First-principles data

Formula  Space group  Case  Functional  Remark  Result
rhombohedral KTlCl2(11-20)  R3m  d_slab = 8.7 Å  HSE06  -  computed minimum direct energy gap 4.865 eV
orthorhombic Ti7RhAl4C4  Aem2  dopants on mutually distant sites  PBEsol  -  average DOS within approximately ±0.4 eV of the Fermi level 0.563 states/eV per atom; pairwise interaction energy ΔE_int (positive = repulsive) 0.232 eV
monoclinic PtNiCu2Al6(010)  Cm  d_slab = 4.1 Å  HSE06  -  computed E_g 0.00 eV
tetragonal Zr2Si  I4/mcm  point defect W_Zr, substituted fraction x = 1/16  r2SCAN+SOC  -  substitution energy 1.21 eV
CuCdAlS3  Cm  (010) surface, 5.7 Å film  BEEF-vdW  doubtful: it includes the strain energy of another functional's geometry  surface formation energy 0.50 J m⁻²
cubic VCo3  Pm-3m  -  PBEsol  -  average DOS within approximately ±0.4 eV of the Fermi level 0.993 states/eV per atom
CeCo4B4-type YRh4B4  -  -  MS-B86bl  -  average DOS within approximately ±0.4 eV of the Fermi level 0.402 states/eV per atom
cubic Sc6Ge2N  Fm-3m  -  SCAN  doubtful: it includes the strain energy of another functional's geometry  formation energy per atom -0.88 eV per atom
thortveitite-type In2Si2O7  -  point defect Rh_Si, substituted fraction x = 1/6  PBEsol  -  net spin magnetization integrated over the cell 1 μB; maximum spin magnetic moment on a single atom 0.463 μB
cubic perovskite SrFeO3  Pm-3m  substitutional vanadium impurity at the Fe site, substituted fraction x = 1/7  PBEsol+DMFT  -  largest long-lived d-shell local moment in the paramagnetic state 3.841 μB; max. instantaneous d moment 3.989 μB
rhombohedral InSbSe2(11-20)  R-3m  d_slab = 14.6 Å  HSEsol  -  computed E_g 0.00 eV
hexagonal Zr4RuAlC2  P-6m2  point defect Ge_C, substituted fraction x = 1/8  r2SCAN+SOC  -  average DOS within approximately ±0.4 eV of the Fermi level 0.532 states/eV per atom
tetragonal Y4Rh3Au  P4/mmm  point defect V_Y^0 (14-fold site), periodic cell with 32 atoms  r2SCAN  -  average DOS within approximately ±0.4 eV of the Fermi level 0.532 states/eV per atom
rutile-type RuO2  -  point defect H_O, substituted fraction x = 1/16  PBEsol  -  average DOS within approximately ±0.4 eV of the Fermi level 0.674 states/eV per atom
monoclinic Hf4Nb2Al3C3  C2/c  point defect C_i^0, periodic cell with 24 atoms  r2SCAN  doubtful: the cell, or its vacuum, may be too small for this result  largest displacement magnitude among host-lattice atoms 1.463 Å
monoclinic Zr7C3N4  Cm  point defect V_C^0 (site 2 of 3), 42 atoms per supercell, pure elements as reference  PBEsol  -  formation energy E_f 1.59 eV